- Sn3La6N2 in #139: DFT-HSE06 calculated band gap 0.00 eV
- BaAgAu4Sn2 in R-3m: DFT-r2SCAN states at the Fermi level per eV per atom of its element (Ba 5d) 0.24, states at the Fermi level per eV per atom of its element (Ag 4d) 0.035, states at the Fermi level per eV per atom of its element (Au 5d) 0.060, states at the Fermi level per eV per atom of its element (Sn 5s) 0.073, states at the Fermi level per eV per atom of its element (Sn 5p) 0.38
- TlCdZrF7 in Cmcm: DFT-r2SCAN nearest neighbours (Zr–F) 2.02 Å, nearest neighbours (Cd–F) 2.23 Å, nearest neighbours (Tl–F) 2.96 Å
- La3PbO6 in #148: r2SCAN shifted to the HSE06 gap refractive index at 589 nm (across c) 2.14, refractive index at 589 nm (along c) 2.11